Computed values

RbYLuF<sub>7</sub> (space group Amm2) (using the CsYLuF<sub>7</sub> cell parameters) was studied in PBEsol, where its ε<sub>s</sub> equals 11.